DFT results

PET-MAD-S 1.6 (machine-learned potential) run on LiPb [Pmmn] finished: relative energy E_rel (reference: P6̄m2 ordering) = 13.49 meV/atom
PBE+D3(BJ) run on WSSe [#156] finished: relative energy E_rel (reference: P6̄m2 ordering) = -3.278 meV/atom
PW91 run on AgRu [Pmmn] (remark: doubtful: it includes the strain energy of another functional's geometry) finished: relative energy E_rel (reference: P6̄m2 ordering) = -98.28 meV/atom
PBE run on ScTaInC [#164], P3m1-ordered, unlike-pair fraction 0% (remark: doubtful: it includes the strain energy of another functional's geometry) finished: relative energy E_rel (reference: P6̄m2 ordering) = 77.58 meV/atom